Simulation summary

vacant oxygen site near the boundary between (11-20)-oriented ZnO and its amorphous Al2O3 overlayer, z = 5.3 Å into a-Al2O3 (z = 0 at interface 2), bonding neighbors: 3 Al / HISS (remark: one site in one model; shallow levels aren't counted; a nearby site is lower; a lower state of another sort isn't counted; a lower structure may be missing) / stable charge state across the ZnO band gap 2 e